{"compound": "In5 O4 Sc1", "space_group": "P3̄m1, #164", "method": "r2SCAN meta-GGA", "heat of formation [eV/atom]": -1.7}
{"compound": "Sr3TaO5", "space_group": "P4/mbm", "method": "r2SCAN meta-GGA", "heat of formation [eV/atom]": -3.0}
{"compound": "Li1 Mn2 Pd3", "space_group": "I4₁/amd, #141", "method": "r2SCAN meta-GGA", "heat of formation [eV/atom]": -0.4}
{"compound": "Mo1 O6 Y1 Zn2", "space_group": "I4₁/acd, #142", "method": "r2SCAN meta-GGA", "heat of formation [eV/atom]": -2.3}
{"compound": "Ga1 Se2 Zn1", "space_group": "Cmc2₁, #36", "system": "NM calculation", "method": "r²SCAN+rVV10", "heat of formation [eV/atom]": -0.7}
{"compound": "Be3 Co2 Fe7", "space_group": "Immm, #71", "method": "r2SCAN meta-GGA", "heat of formation [eV/atom]": 0.0}
{"compound": "Ge1 O7 Ru2", "space_group": "P2₁/c, #14", "method": "r²SCAN+rVV10", "heat of formation [eV/atom]": -1.3}
{"compound": "Rh1 Sb1 Sn1", "space_group": "Cmce, #64", "system": "NM calculation", "method": "r²SCAN+rVV10", "heat of formation [eV/atom]": -0.3}
{"compound": "Sr3BiO5", "space_group": "Cc", "method": "r2SCAN meta-GGA", "heat of formation [eV/atom]": -2.4}
{"compound": "Cr1 N4 Ti2", "space_group": "Fd3̄m, #227", "method": "r2SCAN meta-GGA", "heat of formation [eV/atom]": -1.1}
{"compound": "Cu1 La3 O5", "space_group": "P2₁/m, #11", "system": "NM calculation", "method": "r2SCAN meta-GGA", "heat of formation [eV/atom]": -3.1}
{"compound": "Cs3 In1 Mg1 Sn3", "space_group": "Pnma, #62", "method": "r2SCAN meta-GGA", "heat of formation [eV/atom]": -0.3}